- potassium uranium oxide (KU$_{2}$O$_{6}$) (space group Fm$\bar{3}$m, No. 225): DFT-r2SCAN calculated band gap 0.50 eV
- hafnium titanium nitride (HfTi$_{2}$N$_{4}$) (space group Pnma, No. 62): DFT-r2SCAN bulk modulus 211 GPa
- yttrium aluminum nitride (YAlN$_{2}$) (space group Pmc2$_{1}$, No. 26): HSE06 with spin-orbit coupling where it matters, at 300 K density-of-states mass of the electrons in HSE06 0.34 mₑ
- CaLaNiFeO$_{6}$ (space group Pc, No. 7): DFT-r2SCAN largest atomic moment 2.76 μB, magnetisation 0.53 T, lead of parallel spins over the best other order 29 meV per magnetic atom
- zirconium niobium carbide (ZrNb$_{5}$C$_{4}$) (space group C2/m, No. 12): DFT (LDA) shear modulus 118 GPa, Young's modulus 304 GPa
- hafnium tin antimonide (Hf$_{2}$SnSb$_{3}$) (space group Pmn2$_{1}$, No. 31): r2SCAN+rVV10 net moment 0.00 μB per atom
- HgS$_{2}$O$_{7}$ (space group P2$_{1}$/c, No. 14): DFT-r2SCAN calculated band gap 3.36 eV
- X2-Sc2SiO5 (space group C2/c), interstitial Cu: the study of a defect (r2SCAN, against HSE06's band edges) defect's formation energy in mid-gap, under the growth that favours it 2.00 eV, mid-gap cost of interstitial Cu from its element 2.00 eV